BaBi2O4 (space group R-3m); rVV10; C13: 35.00 GPa; C33: 71.87 GPa; C44: 11.43 GPa; VRH Poisson's ratio: 0.402
Cu2InAlTe4 (space group I-42m); PBEsol; C13: 44.82 GPa; C33: 75.24 GPa; C44: 31.08 GPa; VRH Poisson's ratio: 0.315; vL (polycrystal): 3.851 km s⁻¹; S-wave velocity of the polycrystalline material: 2.001 km s⁻¹